{"formula": "BSbO₄", "sg": "I-4, #82", "xc": "LDA", "volume per atom [Å³ per atom]": 12.6}
{"formula": "NaGeSiN3", "sg": "Cm", "xc": "PET-OMAD-S (machine-learned potential)", "E_form [eV atom⁻¹]": -0.75}
{"formula": "α-cristobalite SiO2", "sg": "P41212", "case": "(001) surface, 8.8 Å film", "xc": "rev-vdW-DF2", "remark": "doubtful: it includes the strain energy of another functional's geometry", "surface energy σ [J m-2]": 1.97, "experimental value": "SiO2 (amorphous): mean surface energy = 0.26 J/m² (296 K, total surface energy, anhydrous, heat of solution)"}
{"formula": "TiO2(B)", "sg": "C2/m", "xc": "GGA-PBE", "calculated widest DOS gap near the Fermi level E_F [eV]": 2.756, "calculated E_LUMO − E_HOMO [eV]": 2.756, "experimental value": "band gap = 3.0 eV (TiO2 (B), n-type)"}